Computed values

1. chromium vanadium oxide CrV2O6 [No. 2]: r2SCAN+U shifted to the HSE06 gap onset of direct absorption at 1 per μm 2.84 eV, calculated onset above band gap 0.08 eV, onset of direct absorption at 10 per μm 2.97 eV, direct absorption at 589 nm 0.00 per μm, efficiency of an ideal solar cell 0.5 μm thick by direct absorption 6.3 %
2. KAsO3 [P-1]: r2SCAN shifted to the HSE06 gap onset of direct absorption at 1 per μm 5.75 eV, calculated onset above band gap 0.38 eV, onset of direct absorption at 10 per μm 6.30 eV, direct absorption at 589 nm 0.00 per μm, efficiency of an ideal solar cell 0.5 μm thick by direct absorption 0.0 %